Calculated properties

formula	space group	theory	result
O<sub>6</sub>TcTe<sub>2</sub>	I4cm	HSE06	calculated electronic band gap 2.2 eV
Y2RhSi2	C2/m	r2SCAN	E<sub>f</sub> -1.0 eV atom⁻¹